## pristine (110) facet of Mo, ordered monolayer of the phosphonic acid C12H11O3P (R-PO(OH)2 → RPO3H* + ½ H2, R = biphenyl-4-yl), packing density 3.58 molecules/nm², 1 per supercell
optB88-vdW on rev-vdW-DF2 geometries results
remark: not checked against measurements; noisy by about 0.05 eV
work function of the uncoated surface: 4.84 eV

## pristine (110) facet of W, ordered monolayer of the carboxylic acid C9H18O2 (R-COOH → RCOO* + ½ H2, R = octyl), packing density 3.54 molecules/nm², 1 per supercell
r2SCAN+rVV10 on rev-vdW-DF2 geometries results
remark: not checked against measurements
work function of the uncoated surface: 5.02 eV

## pristine (100) facet of Cu, ordered monolayer of the phosphonic acid C11H25O3P (R-PO(OH)2 → RPO3H* + ½ H2, R = undecyl), packing density 3.94 molecules/nm², 1 per supercell
optB88-vdW on rev-vdW-DF2 geometries results
remark: not checked against measurements; noisy by about 0.05 eV
work function of the uncoated surface: 4.87 eV

## bare Au(111), ordered monolayer of the phosphonic acid C12H27O3P (R-PO(OH)2 → RPO3H* + ½ H2, R = dodecyl), 3.92 molecules per nm², 2 per cell
optB88-vdW on rev-vdW-DF2 geometries results
remark: not checked against measurements; noisy by about 0.05 eV; without the herringbone reconstruction
work function of the uncoated surface: 5.51 eV